Ca$_{3}$ZnPu$_{2}$N$_{6}$ in C2/m; r²SCAN shifted to the HSE06 gap; n$_{∞}$ 2.46; high-frequency dielectric constant 6.08; RI at 589 nm 2.64; long-wavelength Δn 0.512; Δn at 589 nm 0.598; direct absorption edge (α = 1 μm⁻¹) 2.60 eV
CdAl$_{4}$As$_{4}$Se in R3m; r2SCAN; Cd root mean square displacement (1D RMSD) at 298 K 0.131 angstrom; Al root mean square displacement (1D RMSD) at 298 K 0.095 angstrom; As root mean square displacement (1D RMSD) at 298 K 0.090 angstrom; Se root mean square displacement (1D RMSD) at 298 K 0.111 angstrom
Cs$_{2}$KZnF$_{6}$ in Fm-3m; r2SCAN; T$_{Curie}$ 46 K; T$_{MF}$ 55 K; paramagnetic Curie temperature θ$_{p}$ 55 K; spin-wave bandwidth 53 meV; spin-wave stiffness 345 meV Å²; exchange stiffness constant A$_{ex}$ 0.76 pJ/m
Y3Co2Zn4 in C2/m; r²SCAN+SOC; magnetic anisotropy constant K 0.025 MJ/m³; E$_{MCA}$ 0.014 meV per magnetic atom
LaV$_{2}$O$_{6}$(IO$_{3}$) in Pbcm, Ni substitutional on vanadium, site 4c at 0.47 0.25 0; HSE06; (+2/+1) double donor level above the valence band 0.28 eV; (+2/+1) double donor level below the conduction band 3.67 eV; (+1/0) donor level above the valence band 1.80 eV; donor ionization energy (+1/0) 2.16 eV
TiIrPd in Cmcm; r2SCAN; principal EFG component V$_{zz}$ at the Ir site -16.5 ×10²¹ V/m²; asymmetry parameter of the electric field gradient at Ir 0.58
Ba2P7Cl in P21/m; HSE06+SOC; σ/τ at zero doping and T = 900 K 2.7e-05 ×10¹⁸ per Ω m s
Na3OsO5 in P3121, 189Os Mössbauer spectrum; r2SCAN; osmium nuclear quadrupole coupling e²Qq 38.62 mm/s; principal EFG component V$_{zz}$ at the Os site 54.2 ×10²¹ V/m²; asymmetry parameter of the electric field gradient at Os 0.87